| compound | symmetry | system | theory | result |
|---|---|---|---|---|
| BaCu2S2 | Pnma | (210) surface | r2SCAN meta-GGA | E_surf 0.52 J/m^2 |
| tetragonal Zn3AgO4 | P42/mnm, tetragonal | - | r2SCAN meta-GGA | mass density 6.11 g cm⁻³; energy relative to competing phases 96 meV/atom; cohesive energy 3.48 eV atom⁻¹ |